Computed values

Task: estimate the HSE06-D3(BJ)//r2SCAN+rVV10 result for the reaction Ti(NMe2)4 → Ti(NMe2)3* + NMe2* (dissociative adsorption) on bare β-Si3N4(0001) (1.50 nm² cell) (remark: r2SCAN+rVV10 missed its lab check on barriers; a lower path may exist).
Answer: activation barrier (from the adsorbed state) 0.92 eV and transition-state energy (relative to the separated reactants) -5.29 eV

Task: estimate the r2SCAN+rVV10 result for the etch step *GaCl + *N + HF(g) + H2O(g) → *GaCl-F + *N-H + H2O(g), where F is shared with Ga and Ga (HF splitting its H-F bond over GaCl and N, with H2O as the proton's relay) on Cl-covered GaN(0001) having three Cl atoms for each four uppermost Ga (at a site where one N atom starts bonded to Ga at 1.93, Ga at 1.94, Ga at 1.95, Ga at 1.98 Å, 1.05 nm² cell) (remark: not checked against measurements; other bonds change too; the polar slab has an unscreened field).
Answer: co-adsorption energy of both molecules before reaction (negative if bound) -1.43 eV